Crystal  Space group  System  Theory  Remark  Binding energy (positive for attraction) [eV]
Ru  P63/mmc  H-N pair (interstitial H and interstitial N), 96-site supercell, 3.51 Å apart, sharing 1 host neighbour, H beside 6 Ru, N beside 6 Ru  r²SCAN  not checked against measurements  -0.054